Task: estimate the PBEsol result for pyrite-type platinum dibismuthide.
Answer: ΔE_f -0.2 eV per atom

Q: What does r2SCAN give for YPt2InP [P4/nmm]?
A: The ΔE_f is -0.9 eV per atom.

Q: What does PBE give for CaLaBi2O6 [Fm-3m]?
A: The ΔE_f is -1.6 eV per atom.

Q: What does PET-OMat-S (machine-learned potential) give for BeCd2Te3 [P3m1]?
A: The ΔE_f is -0.4 eV per atom.